## wurtzite AlN with Gd on 16.7% of the cation sites, (0001) film at -2% biaxial strain, one quasi-random Al40Gd8N48 cell
DFT-r2SCAN results
remark: the same calculation in r2SCAN+rVV10 missed its lab check
ε∞,⊥: 4.81
ε∞ (E ∥ c): 4.97

## baddeleyite-type hafnium oxide, H at an interstitial site adjacent to an Al atom occupying a Hf lattice site (H_i–Al_Hf), charge +1, spin 1/2, about C1 symmetry, nucleus: Hf with 7 O at 2.01 to 2.29 Å, 2.13 Å from the atom with the most spin
DFT-HSE06 results
remark: a lower, rearranged state exists; the isotropic part lacks core polarization
principal component of A(¹⁷⁷Hf) with the smallest absolute value: -19.9 MHz
intermediate-magnitude principal value of the ¹⁷⁷Hf hyperfine tensor: -21.2 MHz
¹⁷⁷Hf principal hyperfine coupling constant (largest in magnitude): -22.7 MHz